Calculated properties

According to r²SCAN+rVV10, C18H12Cl4 (P21/c) has a distance to the next valence band of 0.00 eV.

At the DFT (r2SCAN) level, LaYAu (P4/nmm) shows a states at Fermi level with spin-orbit coupling of 0.92 per eV per atom.